{"formula": "Fe3Ni4", "sg": "Immm", "case": "(001) surface, 8.7 Å thick film", "xc": "LDA", "work function φ [eV]": 4.4}
{"formula": "Ba2SrSn2Sb4", "sg": "C2/m", "case": "(010) surface, 5.3 Å thick film", "xc": "r2SCAN", "surface energy γ [J m⁻²]": 0.4}
{"formula": "LaGaAl3", "sg": "I4mm", "xc": "r2SCAN+rVV10+SOC", "calculated bandgap [eV]": 0.0}
{"formula": "LuScCl4Br2", "sg": "C2", "xc": "TASK", "hole effective mass (harmonic mean over directions) [m_0]": 1.248}
{"formula": "Hf4AlC2Sb", "sg": "P-6m2", "case": "point defect Cd_Sb, substituted fraction x = 1/4", "xc": "PET-OMAD-S (machine-learned potential)", "substitution energy E_sub [eV]": 0.3}
{"formula": "Rb4KH5", "sg": "R-3m", "case": "(11-20) surface, 4.1 Å thick film", "xc": "PBEsol", "surface energy γ [J m⁻²]": 0.2}
{"formula": "cuprite (red copper oxide)", "case": "(311) surface, 5.1 Å thick film", "xc": "vdW-DF", "electron affinity χ [eV]": 4.5, "measured": "Cu2O (cuprite, Pn-3m): electron affinity = 3.1 eV (300 K, approximate)"}
{"formula": "Mg3Ga2Al", "case": "(010)-oriented film, film thickness ca. 7 Å, Miller indices {001} in the underlying tetragonal lattice, Ag substitution at the outermost Mg positions", "xc": "HSE12+SOC", "remark": "doubtful", "work function φ [eV]": 4.3}